Computed values

Cd2 O1 S1 (space group I$\bar{4}$2d, #122), (1 1 0) face, 7.7 Å film by DFT-PBEsol -> ionization energy 5.92 eV
ordered Mg$_{0.4}$Hg$_{0.2}$Zn$_{0.4}$Se (space group I$\bar{4}$m2, #119), (1 0 0) face, 6.2 Å film by DFT-r2SCAN -> ionization energy 5.60 eV
K2TeSe3 (space group P21/c), (001) surface, 6.3 Å film by DFT-HSE06 -> ionization energy 5.74 eV
Ag2SiAs2 (space group I-42d), (110) surface, 12.0 Å film by DFT-HSE06 -> ionization energy 5.34 eV
KScSe2, (11-20) film, about 14 Å thick (on the ordered crystal's own axes), with Cs for the outermost K by HSE12 -> ionization energy 4.26 eV
Cl2 H1 Rb3, (11$\bar{2}$0)-cut slab, about 9 Å thick ({110} on the underlying cubic axes) by DFT-HSE06 -> ionization energy 4.43 eV
ordered Ga$_{0.8}$Al$_{0.2}$P (space group R3m, #160), (11$\bar{2}$0) face, 5.8 Å film by DFT-r2SCAN -> ionization energy 5.72 eV
barium selenide (Ba$_2$Se$_3$) (space group I4$_1$md, #109), (1 1 0) face, 8.6 Å film by DFT-r2SCAN -> ionization energy 4.71 eV
Ba2MgAsSb, (100) film, about 10 Å thick (on the ordered crystal's own axes) by DFT-PBEsol -> ionization energy 3.55 eV
FeSeS (space group P213), (001) surface, 11.0 Å film by DFT-PBEsol -> ionization energy 4.93 eV
H6K2Mn (110) surface (space group Fm-3m), t_film = 8.6 Å by DFT-r2SCAN -> ionization energy 5.93 eV
C1 Si2 Sn1 (space group Fmm2, #42), (1 0 0) face, 5.5 Å film by DFT-r2SCAN -> ionization energy 4.92 eV
magnesium zinc oxide (Mg$_2$ZnO$_3$) (space group Cmc2$_1$, #36), (1 1 0) face, 9.8 Å film by revTPSS -> ionization energy 5.85 eV
H2 Li1 N1, Ni atom occupying a Li lattice site (Ni$_{\mathrm{Li}}$) in a sheet, 12.5% Ni by v2-sregTM (remark: doubtful: the cells may differ in a second way, such as a distortion that only some of them made, so their differences needn't come from the stated change) -> ionization energy 3.14 eV
rubidium sodium rhodium chloride (Rb$_2$NaRhCl$_6$) (space group P$\bar{3}$m1, #164), (10$\bar{1}$0) face, 12.0 Å film by DFT-PBEsol -> ionization energy 5.18 eV
lithium strontium tin selenide (Li$_2$SrSnSe$_4$) (space group I$\bar{4}$2m, #121), (1 0 0) face, 7.0 Å film by DFT-r2SCAN -> ionization energy 6.57 eV